Calculated properties

Formula & Symmetry & Case & Method & Remark & Result & lab value \\
\hline
V₃AsN & Cmcm, No. 63 & NM calculation & r²SCAN & - & formation enthalpy -0.85 eV/atom & - \\
NaNi₂Se₄ (sodium nickel selenide) & C2/m, No. 12 & - & r²SCAN+rVV10 & - & formation enthalpy -0.50 eV/atom & - \\
Ba₂EuSbO₆ & R3̄, No. 148 & - & r²SCAN & - & mass density 6.95 g/cc; energy relative to competing phases -97 meV atom⁻¹; cohesive energy 5.33 eV/atom & Ba2EuSbO6 (Fm-3m): density = 6.996 g/cm³ \\
SiHCl₃ & P6₃, No. 173 & - & r²SCAN+rVV10 & - & net magnetic moment μ 0.00 μB per atom & - \\
Sr₂Mg₃H₁₀ (strontium magnesium hydride) & C2/m, No. 12 & - & DD-RSH-CAM with spin-orbit coupling & - & calculated smallest vertical gap relative to the band gap E_g, both from DD-RSH-CAM 0.30 eV & - \\
ErTmN₂ (erbium thulium nitride) & R3̄m, No. 166 & - & r²SCAN+rVV10 & - & volume 13.8 Å^3/atom & - \\
AlSbTe & P31m, No. 157 & - & r²SCANh & - & net magnetic moment μ 0.00 μB per atom & - \\
YCdO2Cl & P3m1 & - & r²SCAN+U & - & net magnetic moment μ 0.00 μB per atom & - \\
Sr(OH)F & P3m1, No. 156 & - & r²SCAN+rVV10 & - & mass density 3.34 g/cc; cohesive energy 4.75 eV/atom & - \\
LiTlMgTe₂ (lithium thallium magnesium telluride) & Pmm2, No. 25 & - & r²SCAN & - & net magnetic moment μ 0.00 μB per atom & - \\
Sr2FeO4 & I4/mmm & - & r²SCAN+U+rVV10 & the magnetic order is undecided & net magnetic moment μ 0.57 μB per atom & - \\
RhNbO₄ (rhodium niobium oxide) & Imma, No. 74 & - & DD-r²SCANH with spin-orbit coupling & - & DD-r²SCANH direct–fundamental gap difference E_g,dir − E_g 0.03 eV & - \\
NiMnSe₂ (nickel manganese selenide) & R3m, No. 160 & - & r²SCAN+rVV10 & - & volume 21.5 Å^3/atom & - \\
CsCuZn2Se3 & P2221 & - & HSE06 & - & calculated band gap 2.64 eV & - \\
Cu₂HgGeS₄ & Pc, No. 7 & - & r²SCAN & - & mass density 5.51 g/cc; energy relative to competing phases 11 meV atom⁻¹; cohesive energy 3.36 eV/atom & Cu2HgGeS4 (low-temperature tetragonal, I-42m): density = 5.5339 g/cm³ (calculated from X-ray cell) \\
MnFeSn4 & P4/nbm & - & r²SCAN & - & largest atom-resolved magnetic moment 3.56 Bohr magnetons; μ_0M_s 0.00 T; abs((N_↑ − N_↓)/(N_↑ + N_↓)) at E_F 0.0 %; energy of the lowest non-ferromagnetic order relative to the ferromagnetic state -25 meV per magnetic atom & - \\
LiGaH₄ (lithium gallium hydride) & C222₁, No. 20 & - & r²SCAN & - & formation enthalpy -0.14 eV/atom & - \\
Cu₂ZnTiS₄ (copper zinc titanium sulfide) & I4̄, No. 82 & - & r²SCAN & - & mass density 4.06 g/cc; energy relative to competing phases 32 meV atom⁻¹; cohesive energy 4.12 eV/atom & - \\
HgFe₂Se₄ (mercury iron selenide) & I4̄, No. 82 & - & r²SCAN+rVV10 & - & volume 24.9 Å^3/atom & - \\
Ni5Te2O12 & R3 & - & r²SCAN+U & - & net magnetic moment μ 0.00 μB per atom & - \\
NaBa₃CoVO₈ & P3m1, No. 156 & - & r²SCAN & - & mass density 5.05 g/cc; energy relative to competing phases 3 meV atom⁻¹; cohesive energy 5.36 eV/atom & - \\
Au₃Cl₃F₄ & P1̄, No. 2 & - & r²SCAN+rVV10 & - & formation enthalpy -0.76 eV/atom & - \\
CrFe₃B₂ (chromium iron boride) & Fmm2, No. 42 & - & GGA-PBEsol & the magnetic order is undecided & largest atom-resolved magnetic moment 1.14 Bohr magnetons; μ_0M_s 0.00 T; abs((N_↑ − N_↓)/(N_↑ + N_↓)) at E_F 0.0 %; energy of the lowest non-ferromagnetic order relative to the ferromagnetic state -1 meV per magnetic atom & - \\
SrGe₃Br₅ & P3̄m1, No. 164 & - & HSE06 & - & calculated E_g (direct) 0.39 eV & - \\